crystal  symmetry  case  method  result
La2YO2  I4/mmm  +1.2% uniaxial deformation along [100]  hybrid DFT (HSE06)  calculated band gap 0.0 eV
Hf2TaV3C4  P-3m1  constrained to the Ti2TaV3C4 lattice  DFT (r2SCAN)  calculated band gap 0.0 eV
TbInS2  R-3m  -  WC  magnetic moment 1.5 μB/atom
Hf3Zr3PtSb2  P-62m  +1% biaxial strain in the (11-20) plane  rMS-RPBEl  density of states within about 0.2 eV of the Fermi level 0.640 states/eV per atom